Simulation summary

crystal; case; theory; remark; ¹¹⁵In hyperfine tensor average (Axx + Ayy + Azz)/3 [MHz]; ¹¹⁵In hyperfine coupling tensor principal component (smallest in magnitude) [MHz]; principal ¹¹⁵In hyperfine coupling constant of intermediate magnitude [MHz]; ¹¹⁵In A-tensor principal value (largest by absolute value) [MHz]
amorphous InGaZnO₄ generated with a cooling rate of 270 K/ps; "In atom (neighbours O at 2.04, 2.09, 2.12 and 2.20 Å; nearest metal Ga at 3.26 Å; 2.16 Å from the defect) with the most spin in its sphere at an O vacancy (charge +1; the missing O was bonded to 2 In and 2 Zn; nearest metals Zn at 1.9 Å, In at 2.2 Å, In at 2.3 Å, Zn at 2.5 Å and Zn at 3.2 Å)"; LAK on r2SCAN geometries; "not checked against measurements; a learned potential made the glass; the isotropic part lacks core polarization; this form is never the stable one in HSE06"; 1428; 1388; 1391; 1505